DFT results

| Compound | System | Theory | Average distance between the defect C atom and 3 neighboring C atoms [angstrom] | Mean O–Si distance (defect O to 3 Si neighbours) [angstrom] | net spin magnetic moment [μ_B] |
|---|---|---|---|---|---|
| 4H-SiC | O_{C}–C_{Si} pair, 4H polytype, charge state 0, point group Cs | DFT-r2SCAN | 1.605 | 1.840 | 0 |